At the transition-state theory on optB88-vdW//r2SCAN+rVV10 (no better than guessing on published processes) level, the initial uptake of HfCl4 after the inhibitor (dimethylamino)trimethylsilane (100 Pa; a layer with a one-molecule gap in each cell wherever it stays) on H-terminated Si(100)-(2×1) (one H per dimer atom) vs. a-SiO<sub>2</sub> (4.1 OH/nm²) (partial pressure of the precursor: 10 Pa) (remark: r2SCAN+rVV10 missed its lab check on sticking probabilities; first steps on ideal surfaces, not a film's selectivity; one patch of a glass that a learned potential made; the limits are for a further step that takes 1 s or no time; the slab has a lower form; this approach missed its lab check on selectivity; uptake on SiO2 may be too high) shows a lower bound for the base-10 logarithm of the ratio of uptake rates on H-passivated Si versus SiO<sub>2</sub> at 150 °C of -18.6, a lower bound for the base-10 logarithm of the ratio of uptake rates on H-passivated Si versus SiO<sub>2</sub> at 250 °C of -15.2, a log₁₀ of the H-terminated Si to SiO<sub>2</sub> uptake-rate ratio at 150 °C (upper limit) of -11.9 and a log₁₀ of the H-terminated Si to SiO<sub>2</sub> uptake-rate ratio at 250 °C (upper limit) of -9.8.